First-principles data

At the vdW-DF2 level, orthorhombic Os-Ni compound OsNi4 [Immm] shows an enthalpy of formation of 0.1 eV/atom.
According to SCAN+rVV10, orthorhombic lutetium vanadium bismuth oxide (LuVBiO) [Pmma] (remark: doubtful: it includes the strain energy of another functional's geometry) has an enthalpy of formation of -1.7 eV/atom.
According to r2SCAN, Ba5N2SeS [Cm] (remark: doubtful: two programs disagree under PBEsol) has an enthalpy of formation of -1.3 eV/atom.
According to RPA@PBEsol, hexagonal Fe4C2AsSe [P-6m2] (remark: doubtful: it includes the strain energy of another functional's geometry) has an enthalpy of formation of 0.2 eV/atom.
According to SCAN+rVV10, HfTiSe4 [C2/m] (remark: doubtful: it includes the strain energy of another functional's geometry) has an enthalpy of formation of -1.4 eV/atom.
According to PBEsol, rhombohedral potassium gold arsenide (K5AuAs2) [R-3m] has an enthalpy of formation of -0.4 eV/atom.
At the HSE06+D3(BJ) level, triclinic C6H10Cl4N4Pd [P-1] (remark: doubtful: it includes the strain energy of another functional's geometry) shows an enthalpy of formation of -0.3 eV/atom.
According to r2SCAN, orthorhombic Hf-Ta-V compound HfTa3V4 [Cmmm] has an enthalpy of formation of 0.1 eV/atom.
According to TM, SrMgPd2Hg [I-4m2] has an enthalpy of formation of -0.4 eV/atom.
At the PBEsol level, rhombohedral Sr-Bi compound Sr3Bi2 [R-3c] shows an enthalpy of formation of -0.8 eV/atom.
At the PBEsol+D3(BJ) level, tetragonal GaSr2BaO4F [I4/mcm] (remark: doubtful: it includes the strain energy of another functional's geometry) shows an enthalpy of formation of -3.1 eV/atom.
According to HSE06, orthorhombic Mo-Co-Pt compound Mo3Co3Pt2 [Pmm2] (remark: doubtful: it includes the strain energy of another functional's geometry) has an enthalpy of formation of 0.0 eV/atom.
According to PET-MAD-S 1.6 (machine-learned potential), trigonal vanadium palladium copper sulfide (V2PdCuS4) [P312] has an enthalpy of formation of -0.8 eV/atom.
At the PET-OMat-S (machine-learned potential) level, trigonal yttrium nitride (Y2N3) [P-3m1] (remark: doubtful: it relaxed to a cell whose proportions differ from the given one's by over 8%) shows an enthalpy of formation of -0.6 eV/atom.
At the TM level, CrB-type TaB shows an enthalpy of formation of -0.9 eV/atom.
At the HSE06 level, cubic cesium lithium aluminum hydride (Cs2LiAlH6) [Fm-3m] shows an enthalpy of formation of -0.2 eV/atom.
According to SevenNet-l3i5 (machine-learned potential), Ba2SbBr [R-3m] has an enthalpy of formation of -1.6 eV/atom.
According to r2SCAN, Pt5GaAs [P4/mmm] has an enthalpy of formation of -0.4 eV/atom.
At the rev-vdW-DF2 level, ZrSn2Se3S3 [R3] shows an enthalpy of formation of -0.7 eV/atom.
According to PET-OMat-S (machine-learned potential), hexagonal Au-Sn-Bi compound Au2SnBi [P-6m2] has an enthalpy of formation of -0.1 eV/atom.
At the PET-OMat-S (machine-learned potential) level, cubic titanium cobalt phosphide (TiCoP) [F-43m] shows an enthalpy of formation of -1.0 eV/atom.
According to OFR2, HfTa2VC3 [R3m] (remark: doubtful: it includes the strain energy of another functional's geometry) has an enthalpy of formation of -0.6 eV/atom.
According to PBEsol, orthorhombic cesium cadmium zinc arsenide (CsCdZn3As3) [Pmm2] has an enthalpy of formation of -0.2 eV/atom.
According to MACE-MPA-0 (machine-learned potential), Nb4Ge2BC [P312] has an enthalpy of formation of -0.6 eV/atom.